A 2D form of Zn2HgCdCl8 was studied in PET-OMAD-S+D3(BJ) (machine-learned potential), where its energy of mixing from CdZnCl4 and HgZnCl4 as such sheets equals 0.032 meV/atom.